Simulation summary

r²SCAN ΔSCF gives a beryllium-for-boron substitution adjacent to a boron antisite on the nitrogen site in h-BN (space group No. 194) (at the measured lattice, charge +3, atom: B with 3 N at 1.50 to 1.54 Å and 1 Be at 2.00 Å, part of the defect) (remark: such values missed their lab check, which had only other elements) a B 1s initial-state CLS vs. defect-free bulk of 5.43 eV.